HSE06+SOC run on 6H-ZnSe (P6_3mc), holes in the valence band finished: Seebeck coefficient at 600 K (doping 1e+18 per cm³) = 585 μV/K, Seebeck coefficient at 600 K (doping 1e+19 per cm³) = 387 μV/K, Seebeck coefficient at 600 K (doping 1e+20 per cm³) = 197 μV/K, Seebeck coefficient at 600 K (doping 1e+21 per cm³) = 71 μV/K
r2SCAN+SOC run on ScFe3Si2 (P6/mmm) finished: orbital moments (spins along c, Fe) = 0.048 μB, orbital moments (spins along a, Fe) = 0.045 μB
r2SCAN+rVV10 shifted to the HSE06 gap run on CsYSnTe3 (P21/m) finished: direct absorption at 589 nm = 19 per μm
r2SCAN+rVV10 with HSE06 band edges run on PrN(100) (Fm-3m) on top of CaAgAs(10-10) (P-62m) (remark: 4f levels left out; this method missed its lab check) finished: conduction offset (film less substrate) = -0.52 eV